First-principles data

## adsorbed Ru(acac)2(CO)2 → adsorbed Ru(CH3C(O)CHC(CH2)O)(acac)(CO)2 + adsorbed H on Ru(0001) pre-covered by CH3 at 5.0 nm⁻², 1.59 nm² cell, acac: acetylacetonate
harmonic transition-state theory on r2SCAN+rVV10//rev-vdW-DF2 results
remark: the same calculation in rev-vdW-DF2 missed its lab check on clean surfaces' barriers; any barrier to entering the layer is left out; may be too fast, as any rise to the separated fragments isn't counted
log10 γ (reaction probability per gas-phase collision with the surface, no blocking by the layer, 300 °C): 0.0

## α-cristobalite SiO2(101) with 4.9 single silanols per nm², band of the B-O stretch of O bonded to B and Si (mixed with the B-O stretch of O bonded to B and Hf; one mode per cell) at the reacting site after the step B-O-H* + HfCl4 → B-O-HfCl3* + HCl (earlier: BCl3 binds at O-H and loses Cl as HCl, then H2O replaces the grafted group's Cl with OH, releasing HCl (twice)), 1.6 nm² cell
PBEsol results
remark: such values missed their lab check in r2SCAN+rVV10; the product may have lower forms
vibrational frequency in the harmonic approximation: 1447 1/cm

## MeOH adsorbed on bare tetragonal W2N(001), of the β-Mo2N type, 0.68 intact molecules per nm²
r2SCAN+rVV10 results
remark: the surface is metastable, as it has a lower form
shortest adsorbate–surface O–W distance: 2.21 angstrom
largest Δr(C–O) upon adsorption: 0.026 angstrom
largest Δr(O–H) upon adsorption: 0.010 angstrom
largest Δr(C–H) upon adsorption: -0.005 angstrom

## polar orthorhombic (Pca21) ZrO2 with La on 6.25% of the cation sites and Nb on 6.25% of the cation sites, (001) film at 0% biaxial strain, one quasi-random Zr28La2Nb2O64 cell, uniform polarization reversal through the tetragonal structure
LDA results
remark: not checked against measurements
ΔE_sw (switching barrier): 21.2 meV per formula unit
ΔE(reversed − initial), same dopant site occupancy: -6.1 meV per formula unit
switched charge density along c divided by two (P_s): 53.5 μC cm⁻²

## beta-Ga2O3 (C2/m), N on O's site next to a vacancy of O, on the O site with 3 Ga neighbours at a mean 1.91 Å and the O site with 4 Ga neighbours at a mean 2.01 Å, net spin 0 μB at charge +1 and 1 μB at charge 0, in a metastable form at charge +1
HISS results
remark: one charge is never the lowest (negative U); such values missed their lab check
Franck-Condon photoionization energy for electron release from charge 0: 3.17 eV

## clean InN(10-10), reaction Zn (adatom) + In (top layer) → Zn (top layer) + In (adatom) (an adatom's exchange into the top layer), 1.61 nm² cell
HSE06-D3(BJ)//r2SCAN+rVV10 results
remark: not checked against measurements
E_rev‡, largest minimum-to-saddle rise: 1.71 eV

## bare Rh(111), ordered monolayer of the thiol C11H25NS (R-SH → RS* + ½ H2, R = 11-aminoundecyl)
BEEF-vdW on rev-vdW-DF2 geometries results
remark: this kind of calculation missed its lab check
packing density with the lowest energy per molecule among 4.02, 4.6 and 5.36: 5.36 molecules/nm²

## indium zinc oxide (amorphous, 1 In per 2 Zn), Zn atom (neighbours O at 1.98, 2.01 and 2.13 Å; H at 1.66 Å; nearest metal In at 2.72 Å; 1.66 Å from the defect) at an O vacancy with one H 2.5 Å away (charge -1; as H on metal; the missing O was bonded to 1 In and 3 Zn; the metals nearest to the vacant site are In at 1.6 Å, Zn at 1.8 Å, Zn at 1.8 Å, Zn at 2.1 Å and In at 3.4 Å)
LAK ΔSCF on r2SCAN geometries results
remark: not checked against measurements; a learned potential made the glass; it may ionize in a larger cell; metals trap two of the electrons, and in HSE06 such forms are almost never as stable as charge +1; without the cell's charged background, about 0.2 eV higher per unit of positive charge
Zn 2p core-level shift (CLS) from the mean Zn binding energy in the pristine film: -0.08 eV

## CMo2 (Pbcn), Cl bound to the C vacancy, Cl coordinated by 6 Mo, vacancy formation energy included, Cl referenced to Cl2 gas and removed C to elemental C
PBEsol on rescaled r2SCAN geometries results
remark: not checked against measurements
solution energy E_sol excluding zero-point energy: 4.21 eV
ΔE_sol (with r2SCAN ZPE correction): 4.26 eV

## ZnSe (F-43m), cleavage on the (111) plane
r2SCAN results
remark: this method missed its lab check; may depend on the slab's thickness; leaves out plastic flow and lattice trapping
lowest mode-I Griffith critical stress intensity K_G among all crack-front directions: 0.326 MPa m^0.5
ideally brittle (Griffith) mode I toughness, maximised over crack front orientation: 0.331 MPa m^0.5

## an N dangling bond (backed by two Si and one Ga) near the interface of Si3N4 on the polar faces of GaN, 1.3 Å into the amorphous Si3N4 from interface 1, the Ga face, (0001), of GaN against Si3N4, Fermi level at the VBM of GaN, against H2 molecules
r2SCAN results
remark: one site in one model; not checked against measurements
defect formation energy from the H-passivated site, charge state +1: 1.76 eV
defect formation energy from the H-passivated site, charge state -1: 2.65 eV

## amorphous Al2O3 on an amorphous InGaZn4O7 substrate, Al atom (bonded to 5 O at 1.82 to 1.92 Å; 4.6 Å from the defect's centre; 2.2 Å into the amorphous Al2O3 from the interface) at an O vacancy with added H (charge +3; 2.6 Å into the amorphous Al2O3 from the interface) in a stack
HSE06 ΔSCF results
remark: atoms' shifts narrowly missed their lab check; one small model of the interface; includes a wider rearrangement of the stack; atoms move off their sites; the passivant doesn't stay bonded at the defect; the frozen core made Al's shifts 12% off in test molecules
Al 2p BE shift (reference: mean peak position inside the amorphous Al2O3, defect absent): 0.57 eV

## a-InGaZnO4 terminated by OH at an areal density of 6.9 nm⁻², band of the Ga-O stretch of O bonded to Ga and Si (one mode per cell) at the reacting site before the step O-H* + O-SiH2(NHtBu)* → (O)2SiH2* + tBuNH2 (earlier: SiH2(NHtBu)2 binds at O-H and loses NHtBu as tBuNH2), 1.2 nm² per periodic cell
rev-vdW-DF2 results
remark: such values missed their lab check in r2SCAN+rVV10; one small patch, and a learned potential made the glass
vibrational frequency in the harmonic approximation: 516 1/cm

## Co (Fm-3m), interstitial Br, ferromagnetic, another low site, Br takes a site of Co and pushes that atom out, Br next to 9 Co, host Co displaced off the lattice sites, 0.48 Å from the nearest ideal Co site
r2SCAN on rescaled RPBE geometries results
remark: not checked against measurements; the small cell strains the interstitial, raising its energy; this functional tends to overestimate metals' moments
energy relative to the lowest-energy RPBE site, with Br beside 6 Co neighbors and host Co displaced from lattice sites, ZPE excluded: 0.36 eV

## amorphous 1:4:1 indium-gallium-zinc oxide, Zn atom (bonded to 3 O and 1 H; to 5 O without the defect; 1.71 Å from the defect) at an O vacancy holding two H (charge +2; as one H on metal and a hydroxyl; the missing O was bonded to 1 In, 1 Ga and 2 Zn; nearest metals Zn at 1.9 Å, Zn at 2.0 Å, Ga at 2.2 Å, In at 2.4 Å and Ga at 3.5 Å)
r2SCAN results
remark: not checked against measurements; a learned potential made the glass; the structure isn't a minimum in HSE06; without the cell's charged background, about 0.2 eV higher per unit of positive charge; with the core hole its sign may differ
Zn 1s binding energy shift without final-state effects, relative to the Zn average in the defect-free film: 0.86 eV
ΔE_B(Zn 1s, initial state) with respect to the same site in the defect-free cell: 0.58 eV

## bare W(110) surface, band of the antisymmetric W-C stretch of C bonded to O and three W (mixed with the symmetric W-O stretch of O bonded to C and two W; the higher in wavenumber of 2 such; one mode per cell) at the reacting site after the step Mo(CO)6 → Mo(CO)5* + CO*, 1.1 nm² per periodic cell
r2SCAN+rVV10 results
remark: such values missed their lab check in r2SCAN+rVV10; the product may have lower forms
vibrational frequency in the harmonic approximation: 426 1/cm

## indium zinc oxide (amorphous, 1 In per 1 Zn), O atom (bonded to 2 In and 1 Zn at 1.94 to 2.23 Å), quenched, defect-free, sample ID 7
HSE06 on r2SCAN geometries results
remark: such values missed their lab check; a learned potential made the glass
electric quadrupole coupling constant C_Q of the O-17 nucleus: -5.56 MHz

## tetragonal rutile O2Sn, Mn dopant on a Sn site (MnSn), charge 0, spin 3/2, about D2h symmetry, nucleus: Mn with 6 O at 1.94 to 1.96 Å, part of the defect and with the most spin
PBEsol on HSE06 geometries results
remark: transition-metal guests' couplings missed their lab check; the orbital term is left out, and may be large
A_iso(⁵⁵Mn): -119 MHz
axial hyperfine constant b(⁵⁵Mn) (A∥ = A_iso + 2b): 5.41 MHz

## bulk GaAs (F-43m) in which 3.12% of the gallium sites are occupied by mercury (impurity density 6.9×10²⁰ cm⁻³), regularly spaced neutral dopants, constrained to the pristine r2SCAN cell, no SO coupling
TASK on r2SCAN geometries results
remark: not checked against measurements
hole Fermi energy E_v − E_F of the undoped host at equal hole density in the rigid-band approximation: 0.236 eV
Fermi-level DOS of the undoped crystal in the rigid-band approximation (RBA) at the same hole density p: 4.6e+21 per eV per cm³

## alpha-Al2O3, Ca–N defect pair (CaAl–NO), charge -1, spin 1/2, about C1 symmetry, nucleus: Al with 1 N at 1.86 Å and 5 O at 1.87 to 2.01 Å, 1.86 Å from the atom with the most spin
DD-PBE0 on HSE06 geometries results
remark: the isotropic part lacks core polarization
a_iso(²⁷Al): -35.3 MHz
axial part b of the aluminum-27 hyperfine interaction (A∥ = A_iso + 2b): 0.75 MHz

## isolated Mn adatom on NH-terminated TiN(111) (1 ML NH on the sites of the next N layer)
rev-vdW-DF2 results
remark: the same calculation in r2SCAN+rVV10 missed its lab check on barriers; functionals disagree on its spin; an idealized termination
adatom migration barrier for hopping in the most favourable direction: 0.780 eV

## Be substituting for Ta in amorphous Ta4N5, average over sites
r2SCAN results
remark: not checked against measurements; a learned potential made the glass; some hops don't start from their lowest state; only 2 sites gave a value; sites were chosen for an easy hop of the host's atom
energy barrier for hopping into an adjacent Ta vacancy: 0.30 eV

## amorphous Ga-Zn oxide (Ga:Zn = 1:2), Ga atom (bonded to 4 O; 3.73 Å from the defect) at an O vacancy holding one H (charge +1; as H on metal; the missing O was bonded to 1 Ga and 3 Zn; nearest metals Zn at 1.8 Å, Zn at 1.9 Å, Zn at 2.8 Å, Ga at 3.0 Å and Zn at 3.2 Å)
LAK on r2SCAN geometries results
remark: such values missed their lab check; a learned potential made the glass; includes a lasting rearrangement of the glass
⁷¹Ga C_Q: -11.8 MHz

## AlRh (Pm-3m), Mn diffusing by the vacancy mechanism, substitutional on the Rh site, paired with V_Rh
RPBE on r2SCAN geometries results
remark: not checked against measurements
solute–vacancy binding enthalpy at 0 K (positive when the pair is bound): -0.09 eV

## cubic O3Sc2 (Ia-3), Al–H defect pair (Al_Sc–H_i), charge +1, C1 symmetry, local vibrational mode: the 2nd highest of 3, a bend or wag of H across its bond to O
RPBE at r2SCAN's lattice results
vibrational frequency in the harmonic approximation: 1059 1/cm

## NH2* on Al-terminated NiAl(100)
optB88-vdW//rev-vdW-DF2 results
remark: the same calculation in rev-vdW-DF2 missed its lab check
formation energy relative to NH3(g) and H2(g): -1.84 eV

## amorphous 1:2:1 indium-gallium-zinc oxide, Zn atom (bonded to 4 O; 3.77 Å from the defect) at interstitial H (charge -1; as H on metal; nearest metals In at 1.7 Å, Ga at 1.8 Å, Ga at 2.5 Å, Zn at 3.1 Å and Ga at 3.4 Å)
HSE06 on r2SCAN geometries results
remark: such values missed their lab check; a learned potential made the glass; usually not the lowest form at this charge; includes a lasting rearrangement of the glass
⁶⁷Zn quadrupolar coupling constant C_Q: 25.7 MHz

## Pd substituting for Cu at the (211) twin boundary in θ-CuAl2, substituting for Cu 0.7 Å from the boundary plane, one solute atom per 0.74 nm²
r2SCAN results
remark: not checked against measurements
ΔE_seg from a substitutional site in bulk CuAl2 (negative = attractive): 0.05 eV

## Ga dangling bond back-bonded to three N atoms near the HfO2/GaN(0001) interface, 0.7 Å into the GaN from interface 1, the Ga face, (0001), of GaN against HfO2, total charge 0, reaction: Ga-H + H2O → Ga-OH + H2
r2SCAN + transition-state theory with a kT/h prefactor results
remark: one path at one site in one model; not checked against measurements
log₁₀ of the forward reaction rate (s⁻¹) including zero-point energy at 125 °C: -1.7
log₁₀ of the forward reaction rate (s⁻¹) including zero-point energy at 400 °C: 4.5
log10 k_−1 (k_−1 in s⁻¹, reverse step, ZPE-corrected) at 125 °C: -2.9
log10 k_−1 (k_−1 in s⁻¹, reverse step, ZPE-corrected) at 400 °C: 3.8

## amorphous 1:3:6 indium-gallium-zinc oxide, Zn atom (bonded to 4 O; 3.93 Å from the defect) at interstitial H (charge -1; as a hydroxyl; nearest metals Zn at 2.6 Å, Zn at 2.7 Å, Zn at 2.9 Å, Ga at 3.0 Å and In at 3.2 Å)
r2SCAN results
remark: not checked against measurements; a learned potential made the glass; it may ionize in a larger cell; metals trap two of the electrons, and in HSE06 such forms are almost never as stable as charge +1; without the cell's charged background, about 0.2 eV higher per unit of positive charge; with the core hole its sign may differ
Zn 1s binding energy shift without final-state effects, relative to the Zn average in the defect-free film: -0.02 eV
ΔE_B(Zn 1s, initial state) with respect to the same site in the defect-free cell: 0.05 eV

## Ge (Fd-3m), Fe replacing Ge at a full screw dislocation, Burgers vector 1/2⟨110⟩, line along ⟨110⟩, core structure: glide set, reconstructed with a double period, one defect per 16.1 Å of line
r2SCAN results
remark: this method missed its lab check in Si
binding energy to the dislocation (positive = attractive) at a Fermi level 0.05 eV above the VBM: 0.86 eV
binding energy to the dislocation (positive = attractive) at a Fermi level 0.15 eV above the VBM: 0.77 eV

## H-covered Ge(001)-2×1, reaction AsH3(g) + H* → AsH2* + H2(g) (exchange with a surface group; the two bonds swap partners) at a surface Sn atom next to Ge, in-plane supercell area 2.56 nm²
transition-state theory on ωB97M-V//r2SCAN+rVV10 results
remark: not checked against measurements
log rate (base 10, s⁻¹ per free site) with the gas at 1 Torr as the initial state, at 300 °C: -12.6
log rate (base 10, s⁻¹ per free site) with the gas at 1 Torr as the initial state, at 400 °C: -10.3
log rate (base 10, s⁻¹ per free site) with the gas at 1 Torr as the initial state, at 500 °C: -8.6
log10 of the rate constant in s⁻¹ from the adsorbed state at 300 °C: -4.8
log10 of the rate constant in s⁻¹ from the adsorbed state at 400 °C: -2.3
log10 of the rate constant in s⁻¹ from the adsorbed state at 500 °C: -0.4